First-principles data

DFT (PBEsol) predicts that InMnI3 (C2/m) (remark: not the ground state) has a bulk modulus B0 of 11 GPa.
DFT-LDA gives ordered KI0.25Cl0.75 (Pm-3m) an average volume per atom of 31.6 Å^3/atom.
vdW-DF-cx gives a neutral native lithium interstitial (Li_i) in Li3SbNi2O6 (C2/m) (supercell size: 36 atoms) a cell spin magnetic moment of 11 μB and a maximum site-projected spin moment of 1.485 μB.
DFT (PBEsol) predicts that a rhodium-on-titanium substitution (Rh_Ti) in rhombohedral barium titanate (R3m) (1/7 substitution) has a cell spin magnetic moment of 1 μB and a maximum site-projected spin moment of 0.472 μB.